Calculated properties

We ran BEEF-vdW on monoclinic HfZrTiNi4As2P2 (#6) (remark: doubtful: the average over energy may be far from the value at the Fermi level itself, and can even change the other way) and found that its near-Fermi-level density of states (DOS, window half-width ≈ 0.4 eV) is 0.393 states/eV per atom.

When a thin film exposing the (001) face of ScSe2 (approximately 10 Å thick, with S on the outermost Se sites) is calculated with TASK, the calculated smallest direct gap is 2.065 eV.